Simulation summary

A Zn dopant on a Ga site (ZnGa) in tetragonal potassium tetrafluorogallate in No. 119 (1 in every 5 substituted) was studied in r²SCAN+D3(BJ), where its cell spin magnetic moment equals 1 Bohr magnetons and its max. atomic spin moment m$_{s}$ equals 0.249 Bohr magnetons. The (100) face of monoclinic InGaO$_{3}$ (film thickness 12.9 Å) was studied in revPBE+D3(BJ), where its E$_{vac}$ − E$_{VBM}$ equals 6.6 eV. Within PBE, the (010) surface of W2Mo in Fmmm (6.7 Å film) is found to have a density of states N(E) averaged over approximately E$_{F}$ ± 0.2 eV of 0.881 states/eV per atom. Within r²SCAN+D3(BJ), an atomically thin sheet of black arsenic (1-layer) is found to have an E$_{vac}$ − E$_{VBM}$ of 4.9 eV. BaSrTiSnO6 in Pmm2 was studied in PBE (remark: doubtful: it includes the strain energy of another functional's geometry), where its Ba$_{2}$TiSnO$_{6}$–Sr$_{2}$TiSnO$_{6}$ mixing energy (P4mm endmembers as reference) equals 4.627 meV/atom. Experimentally, TiC (Fm-3m) has a mean surface energy of 1.19 J/m² (polycrystal). The (110) surface of rock-salt TiC in Fm-3m (6.1 Å film) was studied in PBEsol, where its surface energy equals 3.9 J/m². A neutral Ta-on-Si antisite (TaSi) (next to 3 Mo, 5 Si and 2 Ta) in monoclinic TaWMoSi$_{6}$ in No. 8 (pure-element reservoirs, 27-atom supercell) was studied in PET-MAD-S 1.6 (machine-learned potential), where its energy of formation equals 1.7 eV. The (001) surface of Zr2N in P42/mnm (4.9 Å film) was studied in PET-MAD-S 1.6 (machine-learned potential), where its surface energy equals 2.4 J/m². A Zn dopant on a Ga site (ZnGa) in CaF2-type PtGa$_{2}$ (1 in every 16 substituted) was studied in vdW-DF-cx (remark: doubtful: it includes the strain energy of another functional's geometry), where its substitution energy E$_{sub}$ equals 0.3 eV. Within HSEsol, a neutral vacancy on the O sublattice (VO) (4-fold site) in orthorhombic ordered Sn$_{0.5}$Si$_{0.5}$O$_{2}$ in No. 65 (cell size N$_{atoms}$ = 24) is found to have a computed widest gap in the density of states around E$_{F}$ of 3.392 eV and a computed E$_{LUMO}$ − E$_{HOMO}$ of 3.392 eV. Within PBEsol+D3, a neutral O vacancy (site 4 of 4) in GeSi3O8 in Pmmm (36-atom cell, from the pure elements) (remark: doubtful: it includes the strain energy of another functional's geometry) is found to have an energy of formation of 6.7 eV. Within PBEsol, the (101) surface of L10 FePt in P4/mmm (17.5 Å film) is found to have an average nearest-neighbor distance of 2.631 Å, a slab thickness between the outermost nuclei of 15.20 Å and a smallest interatomic separation of 2.607 Å. Within LAK, the (010) face of monoclinic Ga$_{3}$Al$_{3}$As$_{3}$Bi$_{2}$Sb in No. 8 (film thickness 6.4 Å) (remark: doubtful: it includes the strain energy of another functional's geometry) is found to have a surface energy of 0.5 J/m². A (110) film of ScPdSb (about 9 Å thick (on the ordered crystal's own axes), with Ga for the outermost Sb) was studied in PBEsol, where its work function equals 3.6 eV. Within r²SCAN, an atomically thin sheet of lead selenide is found to have an E$_{vac}$ − E$_{VBM}$ of 4.5 eV. Within PBEsol, the (010) face of monoclinic La$_{2}$PtAuAl$_{6}$ in No. 8 (film thickness 8.7 Å) is found to have a computed bandgap of 0.0 eV. A sheet of WMoSTe3 in Pmc21 (2 layers) was studied in vdW-DF-C09 (remark: doubtful), where its conduction band minimum below the vacuum level equals 3.8 eV. An atomically thin sheet of rhombohedral ordered In$_{0.5}$Ga$_{0.5}$Se in No. 160 (1-layer) was studied in PBEsol+D3(BJ) (remark: doubtful), where its conduction band minimum below the vacuum level equals 4.5 eV. Within LDA, an atomically thin sheet of monoclinic ScNbP$_{2}$Br$_{2}$ in No. 6 (2 ML) is found to have a computed bandgap of 0.9 eV. Within LDA, a Bi dopant on a Zr site (BiZr) in t-zirconia (1 in every 8 substituted) is found to have a substitution energy E$_{sub}$ of 8.5 eV. Within PBE, orthorhombic ordered Mg$_{0.5}$Zn$_{0.5}$O in No. 26 is found to have an atomic volume of 12 Å^3/atom. An atomically thin sheet of hexagonal ordered InSe$_{0.5}$S$_{0.5}$ in No. 186 (1-layer) was studied in PBE+D3(BJ), where its heat of formation equals -0.5 eV per atom. The (100) face of orthorhombic ordered Hf$_{0.5}$Zr$_{0.5}$Si$_{2}$ in No. 51 (film thickness 7.3 Å) was studied in PBE, where its work function equals 4.3 eV. Within r²SCAN, a Ge dopant on an Al site (GeAl) in cubic CuGaAl$_{4}$O$_{8}$ in No. 216 (1 in every 8 substituted) is found to have a density of states N(E) averaged over approximately E$_{F}$ ± 0.4 eV of 0.065 states/eV per atom.